[r²SCAN+rVV10] RbAg4Cl7 (Immm, #71): daylight through a 10 nm film = 93 %, width of hyperbolic range = 0.55 eV, mean interband ε2 from 800 to 2500 nm = 5.1